TiN(100) deposited on MgSiAs2(101), coincidence cell 2
functional: r2SCAN+rVV10 with HSE06 band edges
remark: this method failed a lab check: a barrier's change between two metals on one substrate
electron barrier: 0.913 eV
hole barrier: 0.843 eV

monolayer GaSe on Sn(100)
functional: r2SCAN+rVV10 with HSE06 band edges
remark: this method failed a lab check: a barrier's change between two contacts, against spectra
electron barrier: 0.886 eV
hole barrier: 2.10 eV

NbS2/ML ZrNCl contact
functional: r2SCAN+rVV10 with HSE06 band edges
remark: this method failed a lab check: a barrier's change between two contacts, against spectra
electron barrier: 1.64 eV
hole barrier: 1.24 eV

Tl(0001) deposited on CdTe(111)B
functional: r2SCAN+rVV10 with HSE06 band edges
remark: this method failed a lab check: a barrier's change between two metals on one substrate
electron barrier: 0.398 eV
hole barrier: 0.894 eV

Fe(100) deposited on KNdTe2(10-11), coincidence cell 2
functional: r2SCAN+rVV10 with HSE06 band edges
remark: this method failed a lab check: a barrier's change between two metals on one substrate; 4f levels left out
electron barrier: 0.200 eV
hole barrier: 1.39 eV

NbGa3(001) deposited on cubic ZnS(100)
functional: r2SCAN+rVV10 with HSE06 band edges
remark: this method failed a lab check: a barrier's change between two metals on one substrate
electron barrier: 1.35 eV
hole barrier: 2.06 eV

As(0001)/ML PtSe2 contact
functional: r2SCAN+rVV10 with HSE06 band edges
remark: this method failed a lab check: a barrier's change between two contacts, against spectra
electron barrier: 0.361 eV
hole barrier: 1.38 eV

Ir(110) deposited on ZrGeTe4(010)
functional: r2SCAN+rVV10 with HSE06 band edges
remark: this method failed a lab check: a barrier's change between two metals on one substrate
electron barrier: 0.231 eV
hole barrier: 0.407 eV

B0.9Ti0.1O1.55 on GaN
functional: r2SCAN with hybrid band edges
remark: a learned potential made the glass; this method failed a lab check: barrier for electrons
electron barrier: 2.95 eV

Tl(0001)/ML MoSSe (S side down) contact
functional: r2SCAN+rVV10 with HSE06 band edges
remark: this method failed a lab check: a barrier's change between two contacts, against spectra
electron barrier: 0.176 eV
hole barrier: 1.77 eV

Al(110) deposited on cubic ZnS(110)
functional: r2SCAN+rVV10 with HSE06 band edges
remark: this method failed a lab check: a barrier's change between two metals on one substrate
electron barrier: 1.20 eV
hole barrier: 2.21 eV
measured: Al on ZnS: Schottky barrier for electrons 0.8 eV (298 K, vacuum-cleaved surface, photoresponse)

Au(100) deposited on Ba2MgWO6(100), coincidence cell 2
functional: r2SCAN+rVV10 with HSE06 band edges
remark: this method failed a lab check: a barrier's change between two metals on one substrate
electron barrier: 1.77 eV
hole barrier: 2.52 eV

VN(100) deposited on CaS(100)
functional: r2SCAN+rVV10 with HSE06 band edges
remark: this method failed a lab check: a barrier's change between two metals on one substrate
electron barrier: 1.00 eV
hole barrier: 2.39 eV

Co2MnSi(110) deposited on MnO2(110)
functional: r2SCAN+rVV10 with HSE06 band edges
remark: this method failed a lab check: a barrier's change between two metals on one substrate
electron barrier: 0.200 eV
hole barrier: 1.57 eV

Fm-3m Pt(111) on P212121 BaSiO3(001), fit 2
functional: r2SCAN+rVV10 with HSE06 band edges
remark: this method failed a lab check: a barrier's change between two metals on one substrate
electron barrier: 3.25 eV
hole barrier: 3.21 eV

I4/mmm VNi3(101) on F-43m InAs(110)
functional: r2SCAN+rVV10 with HSE06 band edges
remark: this method failed a lab check: a barrier's change between two metals on one substrate
electron barrier: -0.563 eV
hole barrier: 0.854 eV

Mg(0001) deposited on BaZrO3(100)
functional: r2SCAN+rVV10 with HSE06 band edges
remark: this method failed a lab check: a barrier's change between two metals on one substrate
electron barrier: 0.338 eV
hole barrier: 4.34 eV

Mg(0001)/ML WSSe (Se side down) contact
functional: r2SCAN+rVV10 with HSE06 band edges
remark: this method failed a lab check: a barrier's change between two contacts, against spectra
electron barrier: 0.642 eV
hole barrier: 1.29 eV

TiTe2/ML phosphorene contact
functional: r2SCAN+rVV10 with HSE06 band edges
remark: this method failed a lab check: a barrier's change between two contacts, against spectra
electron barrier: 1.08 eV
hole barrier: 0.433 eV

Ti5Si3(10-10) deposited on Lu2WO6(001)
functional: r2SCAN+rVV10 with HSE06 band edges
remark: this method failed a lab check: a barrier's change between two metals on one substrate
electron barrier: 0.753 eV
hole barrier: 3.99 eV

Be(0001) deposited on Sc2O2S(0001)
functional: r2SCAN+rVV10 with HSE06 band edges
remark: this method failed a lab check: a barrier's change between two metals on one substrate
electron barrier: 0.945 eV
hole barrier: 2.30 eV

InAlP2(110) covered by Mo
functional: r2SCAN with HSE06 band edges
remark: this method failed a lab check: a barrier's change between two contacts on one III–V crystal; this method failed a lab check: a barrier's change between two nitrides or other such compounds on Si or Ge
electron barrier: 0.970 eV
hole barrier: 1.26 eV

YB12(110) deposited on cubic ZnS(110)
functional: r2SCAN+rVV10 with HSE06 band edges
remark: this method failed a lab check: a barrier's change between two metals on one substrate
electron barrier: 0.534 eV
hole barrier: 2.87 eV

Ti(10-10) deposited on InSbS3(001)
functional: r2SCAN+rVV10 with HSE06 band edges
remark: this method failed a lab check: a barrier's change between two metals on one substrate
electron barrier: 0.181 eV
hole barrier: 1.97 eV